First-principles data

| crystal | symmetry | system | method | remark | result |
|---|---|---|---|---|---|
| LaNiSi2 | Cmcm, No. 63 | r2SCAN structure, axes c < a < b | HSE06 + Boltzmann transport with a constant mean free path | not checked against measurements | transverse orbital magnetoresistance Δρ/ρ (averaged over three axes, with field times mean free path at 100 T nm) 2.1 %; transverse orbital magnetoresistance Δρ/ρ (averaged over three axes, with field times mean free path at 1000 T nm) 41 %; longitudinal orbital magnetoresistance Δρ/ρ (averaged over three axes, with field times mean free path at 100 T nm) 0.90 %; longitudinal orbital magnetoresistance Δρ/ρ (averaged over three axes, with field times mean free path at 1000 T nm) 16 % |
| SiCl2(CH3)2/W(110) adsorption system | - | - | RPBE//rev-vdW-DF2 | the same calculation in rev-vdW-DF2 missed its lab check | adsorption energy (negative if bound) 0.36 eV; formation energy (against CH4(g), SiH4(g), HCl(g) and H2(g)) -0.65 eV |
| gas-phase dissociation AsPhCl2⁺ → AsPhCl⁺ + Cl | - | - | ωB97M-V//ωB97X-D3(BJ) | not checked against measurements | dissociation energy at 0 K 1.67 eV |
| tetragonal MoSi2(110)/TiN(111) CSL heterointerface (Ti-terminated TiN) with interstitial C | - | most stable site, one solute atom per 0.71 nm², matched at 4:9 surface cells, rotated by 0.1°, TiN strained by 0.9% and 0.6% | DFT-r2SCAN | an idealized interface, with no sites tried inside the TiN | shortest C-Si distance from the solute 1.83 Å; shortest C-Ti distance from the solute 2.10 Å; shortest C-Mo distance from the solute 2.46 Å; Bader charge of the C solute -2.49 e; Voronoi volume of the C solute 9.4 Å³ |
| amorphous hydrogenated silicon carbide (a-SiC:H) containing 42 at.% hydrogen (Si40C44H60 model) | - | reaction Si-H + H2 → Si-H + H2 of one molecule with one Si-H bond, mean over 3 typical bonds | rev-vdW-DF2 on r2SCAN+rVV10 geometries | the same calculation in r2SCAN+rVV10 missed its lab check on reaction energies; the glass is a bond-switching model; an exchange, so it measures only a rearrangement of the glass | reaction energy (from the free gas and the empty glass, with the by-product removed to the gas, negative if favourable) 0.00 eV |
| single niobium adatom on suspended monolayer HfS2 (1T polytype) without defects | - | where it lands, in a periodic sheet of 48 atoms | r2SCAN+rVV10 | - | highest filled level relative to the vacuum (on the atom's side) -5.28 eV; lowest empty level relative to the vacuum (on the atom's side) -4.90 eV |
| gas-phase dissociative electron attachment e⁻ + SiH2Ph → SiHPh⁻ + H | - | - | B2GP-PLYP-D3(BJ)//ωB97X-D3(BJ) | not checked against measurements | thermochemical threshold energy at 0 K 1.73 eV |
| atomic H adsorbed on a free monolayer of MoS2, with one top S in 16 missing | - | coverage 0.72 per nm² | rev-vdW-DF2//r2SCAN+rVV10 | not checked against measurements | adsorption energy (negative if bound) -2.66 eV; adsorption energy (against half a free H2 molecule) -0.23 eV |
| GaAs (F-43m) with Zn on 3.7% of the Ga sites (8.1×10²⁰ cm⁻³) | - | periodic array of neutral dopants, at the undoped r2SCAN lattice, no spin-orbit coupling | LAK on r2SCAN geometries | the same calculation in HSE06 missed its lab check | computed change in the band gap (undoped host with as many holes in jellium) 0.000 eV; rise of the absorption edge (undoped host with as many holes in jellium) 0.453 eV; optical effective mass (undoped host with as many holes in jellium) 0.433 m_e; unscreened plasma energy (undoped host with as many holes in jellium) 1.61 eV |
| gas-phase dissociative ionization e⁻ + InMe → In + CH3⁺ + 2 e⁻ | - | - | PBE0-D3(BJ)//ωB97X-D3(BJ) | not checked against measurements | thermochemical threshold energy at 0 K 12.13 eV |
| Li + Ru system (two neutral atoms in free space) | - | lowest electronic state found, spin-unrestricted | scalar-relativistic r2SCAN | - | net number of unpaired spins (1.5 Å apart) 3; net number of unpaired spins (1.6 Å apart) 3; net number of unpaired spins (1.8 Å apart) 3; net number of unpaired spins (2 Å apart) 3 |
| gas-phase dipolar dissociation e⁻ + SnH2(OH2) → SnH2⁻ + H2O⁺ + e⁻ | - | - | B2GP-PLYP-D3(BJ)//ωB97X-D3(BJ) | not checked against measurements | thermochemical threshold energy at 0 K 11.83 eV |
| gas-phase reaction PH2(nPr) → PH2 + nPr | - | - | a collision-limit estimate on ωB97M-V//PBE0-D3(BJ) | not checked against measurements | log10 of an upper bound on the high-pressure rate constant in s⁻¹ (200 °C) -13.5; log10 of an upper bound on the high-pressure rate constant in s⁻¹ (300 °C) -7.7; log10 of an upper bound on the high-pressure rate constant in s⁻¹ (400 °C) -3.7 |
| rhombohedral InSe | - | Se-site Sn, on the 3a site with 3 In neighbours at a mean 2.65 Å | DFT-HSE06 | a further charge may be stable; a charge may not be stable | lowest stable charge -2 e |
| hydrogenated amorphous silicon carbonitride (SiCN:H) with 39% H (modelled as Si36N22C28H54) | - | reaction Si-H + HCl → Si-Cl + H2 of one molecule with one Si-H bond, at one 1.49 Å bond picked as typical, with the attacked Si bonded to 1 H, 2 N and 1 C, and the leaving H to 1 Si | r2SCAN+rVV10 | this method missed its lab check on reaction energies; the glass is a bond-switching model | free energy of reaction (each gas at 1 bar, with the by-product removed to the gas, 25 °C) -0.90 eV; free energy of reaction (each gas at 1 bar, with the by-product removed to the gas, 400 °C) -0.80 eV; free energy of reaction (each gas at 1 bar, with the by-product removed to the gas, 900 °C) -0.71 eV |
| the gas-phase dissociative ionization e⁻ + PCl2(NEt2) → PCl(NEt2) + Cl⁺ + 2 e⁻ | - | - | B2GP-PLYP-D3(BJ)//ωB97X-D3(BJ) | not checked against measurements | thermochemical threshold energy at 0 K 16.32 eV |
| parallel-stacked bilayer H-MoTe2 (AbA BcB) | - | at -4% biaxial strain, sites lettered from the bottom, anions in capitals | optB86b-vdW | not checked against measurements | electrostatic potential step (vacuum above minus below) -34.0 mV; interlayer shear mode of rigid layers 14.7 cm-1; interlayer breathing mode of rigid layers 23.8 cm-1; splitting of the top two valence bands at K 41 meV; mean electrostatic potential at the upper layer's atoms minus the lower's -30.3 mV |
| acetylacetone (enol) adsorbed on amorphous Si3N4 with 4.3 NH2 and 4.3 NH per nm² | - | coverage 0.86 per nm², intact | r2SCAN+rVV10 | one small patch, and a learned potential made the glass; the surface is metastable, as it has a lower form | deformation energy of the surface 0.05 eV; deformation energy of the adsorbate 0.01 eV; interaction energy of the deformed adsorbate and surface -0.76 eV; nonlocal dispersion term of the adsorption energy -0.37 eV |
| aluminum interstitial in amorphous SnO2 | - | Fermi level at mid-gap | DD-PBE0 on r2SCAN geometries | not checked against measurements; a learned potential made the glass | most stable charge state 3 e |
| a-InGaZnO4 cooled at a rate of 270 × 10¹² K/s | - | In atom (bonded to 6 O; 2.55 Å from the defect) at an O vacancy (charge +2; the missing O was bonded to 3 In and 1 Zn; nearest metals In at 1.8 Å, Zn at 2.2 Å, In at 2.4 Å, In at 2.6 Å and Zn at 3.3 Å) | LAK on r2SCAN geometries | such values missed their lab check, which had only other elements; a learned potential made the glass; includes a lasting rearrangement of the glass | quadrupole coupling C_Q of ¹¹⁵In -309 MHz |
| O2 molecule at an interstitial site in amorphous InGaZnO with an In:Ga:Zn ratio of 2:3:1 | - | - | DFT-HSE06 | a learned potential made the glass; not checked against measurements, and a related check on crystals missed | standard deviation over sites beside voids of the effective correlation energy U 0.38 eV |
| bare Cu(100) | - | ordered monolayer of the phosphonic acid C8H19O3P (R-PO(OH)2 → RPO3H* + ½ H2, R = octyl), 4.51 molecules per nm², 2 per cell | rev-vdW-DF2 | not checked against measurements | reaction energy per molecule (from the uncoated surface and the gas, negative if favourable) -2.33 eV; reaction energy per area (from the uncoated surface and the gas, negative if favourable) -10.5 eV/nm²; work function of the uncoated surface 4.81 eV |
| gaseous AgF2 | - | name: silver difluoride | ωB97X-D3(BJ) | - | zero-point energy 0.094 eV |
| splitting of chemisorbed SiH2I into adsorbed SiH2 and an iodine adatom on Si-terminated C54-type TiSi2(111) | - | - | harmonic transition-state theory on optB88-vdW//rev-vdW-DF2 | the same calculation in rev-vdW-DF2 missed its lab check on barriers | log10 of the forward rate constant in s⁻¹ (200 °C) 11.7; log10 of the forward rate constant in s⁻¹ (300 °C) 11.8; log10 of the forward rate constant in s⁻¹ (400 °C) 11.9; log10 of the backward rate constant in s⁻¹ (300 °C, per site at unit coverages) 10.2 |